At the a mean-field microkinetic model on rev-vdW-DF2 (worse than guessing on published processes) level, the Ru(acac)3–O3–H2 thermal ALD process for Ru on Ru(0001) (doses: 10 Pa for 2 s then 100 Pa for 10 s then 100 Pa for 10 s, with 5 s purges, acac: acetylacetonate) (remark: this model missed its lab check; the model has no sink for the precursor's carbon, so any that stays limits growth; no sign that the precursor is stable; the precursor may go on decomposing, so the real window may end far lower; the film may be impure) shows an upper edge of the ALD window within the scanned range of 50 to 400 °C of 400 °C.